DFT results

InAlS3 [Cc]
functional: r²SCAN
lowest direct bandgap of the r²SCAN bands used as model input: 2.46 eV

Ga2GeTe [I-42d]
functional: r²SCAN
lowest direct bandgap of the r²SCAN bands used as model input: 0.69 eV

epsilon-GaSe
functional: r²SCAN
lowest direct bandgap of the r²SCAN bands used as model input: 1.83 eV
measured: smallest direct gap = 2.03 eV (ε, single crystal, 300 K, from excitonic lineshape fit to absorption edge, E perpendicular to c, optical absorption)

stannite Cu2CdSiTe4 [I-42m]
functional: r²SCAN
lowest direct bandgap of the r²SCAN bands used as model input: 0.74 eV

LiCa3NbN4 [P-1]
functional: r²SCAN
lowest direct bandgap of the r²SCAN bands used as model input: 2.61 eV

CdHTeF [P6cc]
functional: r²SCAN
lowest direct bandgap of the r²SCAN bands used as model input: 1.30 eV

K2ZnSnSe4 [I-4]
functional: r²SCAN
lowest direct bandgap of the r²SCAN bands used as model input: 1.86 eV

Cu2MgSiTe4 [I-42m]
functional: r²SCAN
lowest direct bandgap of the r²SCAN bands used as model input: 1.13 eV